Calculated properties

compound	symmetry	system	theory	remark	result
polar orthorhombic (Pca21) HfO2 with Fe on 18.8% of the cation sites and compensating vacancies on 4.69% of the O sites	-	stress-free, one quasi-random Hf26Fe6O61 cell, single domain, axis 1 the long one and 3 along the polarization as counted from fluorite	hybrid DFT (HSE06)	not checked against measurements	piezoelectric modulus e33 -1.33 C m⁻²; piezoelectric modulus e31 -1.83 C m⁻²; piezoelectric modulus e32 -1.31 C m⁻²; piezoelectric modulus e15 -0.20 C m⁻²; piezoelectric modulus e24 0.47 C m⁻²
bare TiN(100)	-	reaction Ru(dmbd)(CO)3 → Ru(dmbd)(CO)2* + CO* (Ru(dmbd)(CO)3 = tricarbonyl(2,3-dimethylbutadiene)ruthenium) at a full inhibitor layer of butanal (bound by butanal → C4H7O* + ½ H2; 5.6 per nm²), 1.78 nm² cell, gas at 10 Pa	transition-state theory on r2SCAN+rVV10	not checked against measurements; a higher saddle may lie on the way; from a constrained structure, not a true saddle; the inhibitors move aside, over an unknown barrier; the true top may be higher; with estimated vibrations	log10 of the attempt frequency for reaction from the adsorbed state in s⁻¹ at 250 °C 11.8; log10(k/s⁻¹) from the adsorbed state at 250 °C -16.1
isolated H⁰–Zn⁰ atom pair	-	best candidate found for the electronic ground state	scalar-relativistic r2SCAN	-	ε_HOMO(R = 0.25 Å) -3.32 eV; ε_HOMO(R = 0.3 Å) -3.34 eV; ε_HOMO(R = 0.35 Å) -3.36 eV; ε_HOMO(R = 0.4 Å) -3.39 eV; ε_HOMO(R = 0.45 Å) -3.42 eV; ε_HOMO(R = 0.5 Å) -3.46 eV
bare AlN(10-10)	-	surface Al atom (bonded to 3 N, and to Cl of the adsorbate; level with the adsorbate-free surface's top heavy atom) beside reacted AlMe2Cl (split into CH3AlCl (on Al and N) and CH3 (on Al)), coverage 1.08 per nm²	r2SCAN ΔSCF on r2SCAN+rVV10 geometries	its lab check passed, but had no case like this; its calibration, in a metal, may not carry over; other products may be lower	Al 2p3/2 XPS peak position on a binding-energy scale zeroed at the adsorbate-free surface's vacuum level and calibrated with one measured line 78.19 eV
P substituting for Si at the (131) twin boundary in C54 TiSi2	-	1.37 solute atoms per square nanometre, a-axis shortest, c-axis longest	DFT (r2SCAN)	not checked against measurements	segregation energy at the most favourable site relative to the corresponding bulk TiSi2 site, negative if bound -0.10 eV
amorphous In-Ga-Zn-O (In:Ga:Zn = 5:1:6)	-	Zn atom (neighbours O at 1.99, 1.99, 2.07, 2.14 and 2.31 Å; H at 1.80 Å; nearest metal Zn at 2.50 Å; 1.8 Å from the defect) at interstitial H (charge 0; as H on metal; nearest metals Zn at 1.8 Å, Zn at 1.8 Å, Zn at 1.8 Å, In at 2.9 Å and Zn at 3.3 Å)	HSE06 on r2SCAN geometries	a learned potential made the glass; the structure isn't a minimum in HSE06; this form is never the stable one in HSE06	local s spin magnetization inside the PAW sphere -0.010 electrons; p contribution to the atom's net spin in its projector augmented-wave (PAW) sphere -0.008 electrons; d-orbital spin population in the atom's PAW sphere 0.048 electrons
zinc-blende SiGe	F-43m	Sb on Si's site next to a vacancy of Ge, an ordered alloy, net spin 1 μB at charge 0 and 0 μB at charge -1	HISS + one-dimensional multiphonon theory with HSE06 coupling	the same atoms are lower as another defect; may be a broken-symmetry spin state; it has rearranged away from the named sites; a lower electronic state was found; the carrier changes its orbital on the way; a real capture probably passes through an excited state; one vibration describes it poorly; from an extrapolated curve; such values missed their lab check badly, and real capture can be far faster	direct non-radiative multiphonon capture cross-section for electrons at room temperature, defect initially in charge state 0 6.2e-22 cm²
β-Si3N4	P63/m	Ir on Si's site, net spin 0 μB at charge +1 and 1 μB at charge 0	DD-r2SCAN	-	mass-weighted displacement ΔQ between charge states +1 and 0 1.82 amu^½ Å; largest shift in atomic position between the relaxed +1 and 0 charge states 0.13 Å